Crystal  Case  Functional  Remark  Result
otherwise clean germanium (001)-(2×1) surface  reaction BH* → B* + H* (decomposition of an adsorbed fragment; the group's H moves to a surface Ge atom that is bonded to its site) bridging neighbouring atoms of two dimers in one row (Ge and Ge), 2.56 nm² surface cell  rev-vdW-DF2//r²SCAN+rVV10  not checked against measurements; other bonds change too; the surface rearranged as it relaxed  Δ_rE 0.92 eV
am-SiO2 with a surface OH concentration of 4.1 per nm²  Cl atom (in a molecule with no bond to the surface; bonded to Si; one of 6 alike) of intact adsorbed Si2Cl6, 0.69 nm⁻² coverage  r²SCAN ΔSCF on r²SCAN+rVV10 geometries  its lab check passed, but had no case like this; one small patch, and a learned potential made the glass; the surface is metastable, as it has a lower form  Cl 2p3/2 BE (vs. E_vac of the adsorbate-free surface, one-point calibration to experiment) 205.86 eV